Simulation summary

compound, symmetry, theory, result
W2NbS3Te3, #8, r²SCAN+D3(BJ), avg. distance from Te to its 3 NNs 2.751 Å
As2Te2S, #12, r²SCAN+D3(BJ), avg. distance from Te to its 3 NNs 2.809 Å; avg. distance from S to its 3 NNs 2.552 Å